Simulation summary

- Th segregated at the Σ9 (114)[1-10] symmetric tilt grain boundary in fcc Ir, Ir substitutional site, 0.9 Å off the boundary plane, 1 solute/1.25 nm²: r2SCAN meta-GGA (remark: this method missed its lab check) segregation energy from a substitutional site in bulk Ir (negative if bound) -2.85 eV